First-principles data

- Al2O3-covered Al0.25Ga0.75N(0001), O atom (bonded to 2 Al at 1.70 to 1.72 Å with an angle of 119°; 2.4 Å from the defect's centre; 5.2 Å into the amorphous Al2O3 from the interface at the Ga face (0001) of Al0.25Ga0.75N) at interstitial H (charge -1; 3.4 Å into the amorphous Al2O3 from the interface at the Ga face (0001) of Al0.25Ga0.75N) in a stack: PBEsol ΔSCF on HSE06 geometries (remark: atoms' shifts narrowly missed their lab check; one small model of the interface; the glass has partly ordered) O 1s binding energy shift relative to the average inside the defect-free amorphous Al2O3 -1.62 eV, initial-state term of the O 1s XPS chemical shift, measured from the mean peak position within the amorphous Al2O3 layer of the model without the defect -1.57 eV, core-hole screening part of the oxygen 1s XPS peak shift from the mean position inside the defect-free amorphous Al2O3 layer -0.05 eV
- initially bare amorphous Al2O3, after replacing 5.4 O per nm² by S, reaction O(surface) + H2S(g) → S(surface) + H2O(g), 1.11 nm² cell: r²SCAN+rVV10 (remark: not checked against measurements; a rebuilt layer, which a real surface needn't reach; one patch of a glass that a learned potential made) mean differential reaction energy over the range from zero to this coverage 0.58 eV, average ΔE of reaction over the coverage range from 2.7 per nm² to the present coverage 0.83 eV
- α-quartz SiO2(0001) after exchange of 1.4 O/nm² for Cl at a Cl:O ratio of 2:1, starting from the bare siloxane termination, A = 1.44 nm² per surface cell: r²SCAN+rVV10 (remark: a rebuilt layer, which a real surface needn't reach; from a provisional projection) ICOHP(Cl-Si), mean for added Cl bonded to 1 Si -8.24 eV, ⟨ICOBI⟩(Cl–Si), added Cl, CN_Si = 1 0.92
- AlN, substitutional P impurity at the N site (PN), total magnetic moment 0 μB for q = +4 and 1 μB for q = +3: DD-r²SCAN (remark: it has rearranged away from the named sites; the same atoms are lower as another defect; a lower electronic state was found; an unsure charge correction; such values missed their lab check) classical (Franck-Condon) emission energy for radiative electron capture at charge +4 3.43 eV, vertical optical ionization energy, hole to the valence band, initial charge state +4 3.22 eV